Calculated properties

1. bare W(110) vs. amorphous Si3N4 (4.3 nm⁻² NH2, 4.3 nm⁻² NH), initial uptake of MoCl5 after the inhibitor acetic acid (100 Pa; a layer with a one-molecule gap in each cell wherever it stays), precursor supplied at 10 Pa: transition-state theory on optB88-vdW//r2SCAN+rVV10 (no better than guessing on published processes) (remark: r2SCAN+rVV10 missed its lab check on sticking probabilities; first steps on ideal surfaces, not a film's selectivity; one patch of a glass that a learned potential made; the limits are for a further step that takes 1 s or no time; the slab has a lower form; this approach missed its lab check on selectivity; uptake on Si3N4 is rough; uptake on W(110) is rough) lower limit of log10 of the uptake rate on W(110) over that on Si3N4 (250 °C) -4.2, lower limit of log10 of the uptake rate on W(110) over that on Si3N4 (400 °C) -7.0, upper limit of log10 of the uptake rate on W(110) over that on Si3N4 (250 °C) 0.0, upper limit of log10 of the uptake rate on W(110) over that on Si3N4 (400 °C) 0.2